DFT results

Crystal, System, Theory, Remark, Result
"β-Si3N4(0001) with 6.0 NH2 and 6.0 NH per nm², after replacing 6.0 NH2 per nm² by Cl", 1.50 nm² cell, rev-vdW-DF2//r2SCAN+rVV10, -, shift of the vacuum level from the unmodified surface (against the potential deep in the slab) 2.17 eV
a-HfO2 (6.7 OH/nm²), "reaction EtSH → SEt* + H* (by S-H scission; EtSH = ethanethiol), A = 1.19 nm², P = 10 Pa", transition-state theory on r2SCAN+rVV10, this method missed its lab check on sticking probabilities; one patch of a glass that a learned potential made; other bonds change too; with estimated vibrations, log10 of the prefactor of the reaction from the adsorbed state in s⁻¹ (250 °C) 12.5; log10 of the rate constant of the reaction from the adsorbed state in s⁻¹ (250 °C) 9.7
AlH3I(a) → AlH2I(a) + H(a) on the Al-terminated (110) face of Al3Ta, -, harmonic transition-state theory on optB88-vdW//rev-vdW-DF2, the same calculation in rev-vdW-DF2 missed its lab check on barriers, "log10 of the forward rate constant in s⁻¹ (200 °C) 11.0; log10 of the forward rate constant in s⁻¹ (300 °C) 11.4; log10 of the forward rate constant in s⁻¹ (400 °C) 11.7; log10 of the backward rate constant in s⁻¹ (300 °C, per site at unit coverages) 12.7"
amorphous InGaZnO4 of low density (5.24 g/cm³), "O atom (bonded to 1 In, 1 Ga and 1 Zn; 3.68 Å from the defect) at an O vacancy holding two H (charge +2; as one H on metal and a hydroxyl; the missing O was bonded to 2 Ga and 1 Zn; nearest metals Ga at 1.9 Å, Ga at 1.9 Å, Zn at 2.6 Å, In at 3.6 Å and Ga at 3.8 Å)", DFT-r2SCAN, "not checked against measurements; a learned potential made the glass; without the cell's charged background, about 0.2 eV higher per unit of positive charge; with the core hole its sign may differ", initial-state O 1s binding-energy shift (relative to its element's mean in the defect-free film) 0.28 eV; initial-state O 1s binding-energy shift (relative to the same atom without the defect) 0.17 eV